First-principles data

We ran DFT-PBE on a (0001)-oriented film of niobium disilicide (thickness of about 13 Å, with substitution of the outermost Nb by Mo) and found that its near-Fermi-level density of states (DOS, window half-width ≈ 0.2 eV) is 0.532 states/eV per atom.